{"formula": "a free-standing (111) film of 5 cation layers cut from monoclinic (P21/c) ZrO2", "case": "at +3% biaxial strain, bare", "xc": "one-shot HSE06 on r²SCAN+rVV10 orbitals and geometries", "remark": "not checked against measurements; the k-mesh can miss a band edge", "electron affinity (from the bulk band edge, mean of both faces) [eV]": 2.54}